Simulation summary

tetragonal GeSi3 in P-4m2, #115, Cu dopant on a Si site, ordered alloy, Wyckoff position 2g with 2 Si and 2 Ge neighbors at an average distance of 2.38 Å; HSE06; r_min(Cu–Si), charge state q = 0: 2.27 Å; Δr(Cu) from the lattice site, q = 0: 0.17 Å; r_min(Cu–Si), charge state q = -1: 2.27 Å; Δr(Cu) from the lattice site, q = -1: 0.13 Å; r_min(Cu–Si), charge state q = -2: 2.26 Å; Δr(Cu) from the lattice site, q = -2: 0.10 Å
the aqueous cleavage of the Y-O bond of YCl2(H2O)-OY(OH)2(H2O) (a cluster model of Y2O3) by OH⁻, 3 further explicit waters, etchant at 1 mol/L, hydrolysis; ωB97M-V/SMD//B3LYP-D4 (remark: this method missed its lab check; the change with temperature is unreliable; rough, as its top isn't a saddle; the metal has fewer neighbors than in many solids, so may react far more easily than its film; the metal may hold too few waters; ωB97M-V's barriers on metals are below measured ones; forms with a further bridge, which can be much lower, were left out); Gibbs energy of activation at 80 °C taken as the largest increase from the reactants or any preceding minimum: 57.5 kJ/mol; base-10 logarithm of the per-bond Eyring rate in s⁻¹ at 80 °C and an etchant concentration of 1 mol L⁻¹: 4.4
ferroelectric orthorhombic hafnium dioxide, C dopant on an O site adjacent to a C dopant on an O site, lowest-energy configuration for each charge state; DD-r²SCAN (remark: not checked against measurements); (0/1+) CTL above the VBM: 3.93 eV; pressure coefficient of the (+1/0) transition level relative to the valence band maximum: -3 meV/GPa; d[E_C − ε(+1/0)]/dP: 15 meV/GPa
amorphous SiO2 with 4.1 OH per nm², etch step (*O)3Si(OH) + H2O(g) + H2O(g) → (*O)2Si(OH)2 + *OH + H2O(g) (H2O breaking the Si-O back bond, with a second H2O as the proton's relay), at a site where one Si atom starts bonded to O at 1.59, O at 1.61, O at 1.64, O at 1.65 Å, 1.45 nm² cell; r²SCAN+rVV10 (remark: not checked against measurements; a better way to the gas may need less; one patch of a glass that a learned potential made; one site of one small amorphous model; the surface is metastable, as it has a lower form); energy of the desorbed gaseous product relative to its adsorbed state: 0.73 eV